First-principles data

crystal  symmetry  theory  result
PuRb₂S₃  C2/m, No. 12  r2SCAN+rVV10  electron effective mass along a 5.3 m_0; electron effective mass along the b axis 20 m_0
Sr6ZnOs2O12  C2/m  r2SCAN meta-GGA  electron effective mass along the b axis 6.6 m_0; conduction-band effective mass along c 8.0 m_0
TaFeCa₂O₆  P2₁/m, No. 11  r2SCAN+U  effective mass of electrons at an angle of 4° to the crystallographic a axis 2.3 m_0; electron mass 4° off the ab-plane normal 15 m_0
RhPbTeO₆  P3̄1c, No. 163  r2SCAN meta-GGA  electron effective mass in the ab plane 5.4 m_0; conduction-band effective mass along c 8.6 m_0
Sr2UO4  Pbam  r2SCAN+U  conduction-band effective mass along c 0.55 m_0; electron effective mass along a 0.90 m_0; electron effective mass along the b axis 1.1 m_0
PbMn3(CO3)4  R32  r2SCAN+U  electron effective mass in the ab plane 2.9 m_0; conduction-band effective mass along c 5.4 m_0
Ba2MgMo4O10(SeO3)4  P1  r2SCAN+U  conduction-band effective mass along c 8.7 m_0
ZnCdS₂  P3m1, No. 156  r2SCAN meta-GGA  electron effective mass in the ab plane 0.19 m_0; conduction-band effective mass along c 0.17 m_0
Sn₂CrKBr₈  P1̄, No. 2  r2SCAN+U+rVV10  conduction-band effective mass along the [101] axis 0.93 m_0; conduction-band effective mass 12° off the ac-plane normal 15 m_0; m_e* at 17° from [11̄1̄] 24 m_0
Zn2MnBr6  Ibam  r2SCAN+U+rVV10  electron effective mass along a 0.37 m_0; conduction-band effective mass along c 0.39 m_0; electron effective mass along the b axis 0.44 m_0
BaCa2MgSe4  Cmcm  r2SCAN+rVV10  electron effective mass along a 0.30 m_0; electron effective mass along the b axis 0.53 m_0; conduction-band effective mass along c 0.71 m_0
UK₂As₂Se₆  P1̄, No. 2  r2SCAN+rVV10  electron effective mass along the b axis 7.2 m_0
Cs2Te4O9  I-42d  r2SCAN meta-GGA  electron effective mass in the ab plane 1.2 m_0; conduction-band effective mass along c 0.90 m_0
C₉H₁₂N₂O₃  P1̄, No. 2  r2SCAN+rVV10  m_e* at 5° from [011̄] 4.8 m_0; m_e* at 4° from [011] 14 m_0; conduction-band effective mass 5° off the bc-plane normal 22 m_0
ZnB₂S₄O₁₆  P2₁/c, No. 14  r2SCAN meta-GGA  electron effective mass in a direction tilted 12 degrees from the c axis 0.64 m_0; electron effective mass along the b axis 0.76 m_0; conduction-band effective mass 12° off the bc-plane normal 0.96 m_0
DyErCl6  C2  r2SCAN+rVV10  electron effective mass along the b axis 1.0 m_0; m_e* at 9° from [101] 1.2 m_0; m_e* at 13° from [101̄] 2.0 m_0
Ti₂O(PO₄)₂·2H₂O  P1̄, No. 2  r2SCAN meta-GGA  m_e* at 16° from [11̄1] 5.5 m_0; m_e* at 25° from [111̄] 11 m_0
LaAlB₂O₆  R3̄, No. 148  r2SCAN meta-GGA  electron effective mass in the ab plane 3.8 m_0
MoFrF₆  Immm, No. 71  r2SCAN+U  electron effective mass along the b axis 39 m_0; electron effective mass along a 44 m_0
Sr3SbN  P63/mmc  r2SCAN+rVV10  electron effective mass in the ab plane 0.59 m_0; conduction-band effective mass along c 0.33 m_0
Ca₁₀O₂₆P₆  P3̄, No. 147  r2SCAN meta-GGA  electron effective mass in the ab plane 7.7 m_0; conduction-band effective mass along c 0.79 m_0
YS₂H₂Cl  P2₁/m, No. 11  r2SCAN+rVV10  electron effective mass along the b axis 0.46 m_0; electron effective mass in a direction tilted 19 degrees from the c axis 1.1 m_0; conduction-band effective mass 19° off the bc-plane normal 1.6 m_0
PuCl₆  R3̄, No. 148  r2SCAN+rVV10  electron effective mass in the ab plane 22 m_0; conduction-band effective mass along c 8.3 m_0
RbErCdBr6  P-31c  r2SCAN+rVV10  electron effective mass in the ab plane 0.60 m_0; conduction-band effective mass along c 3.6 m_0